DFT results

When C19H15OP (space group P-1) is calculated with r²SCAN+rVV10, the electron effective mass for density of states calculations is 7.8 m₀, the 300 K effective density of conduction-band states NC is 5.5e+20 per cm³, the E_CB2 − E_CB1 is 0.04 eV, the hole effective mass is 22 m₀, the hole density-of-states effective mass is 9.4 m₀ and the effective valence band density of states (300 K) is 7.2e+20 per cm³.